rock salt LaP in No. 225 ((001) biaxial strain, ε = +2.4%) was studied in r²SCAN (remark: doubtful: the gap is so narrow that the bands may be crossed or inverted), where its calculated lowest direct band-gap energy E_dir equals 0.370 eV.
Within GGA-PBE, MgSiAs₂ in No. 33 is found to have a minimum optical phonon frequency ω_min at the Γ point (imaginary modes negative) of 60.30 cm-1.
Si₂CGe in No. 8 (under uniaxial strain of +1.2% in the [100] direction) was studied in GFN1-xTB (tight binding), where its volume per atom equals 16.5 Å^3/atom.
Within LAK, MoZrK₂S₆ in No. 123 (pressure: 6 GPa) (remark: doubtful) is found to have an electronic density of states near the Fermi level (within about 0.2 eV) of 0.375 states/eV per atom.